First-principles data

formula & space group & theory & remark & electron effective mass m* [m_0] \\
\hline
K$_2$SnPbF$_6$ & Pm & rev-vdW-DF2 & doubtful & 0.89 \\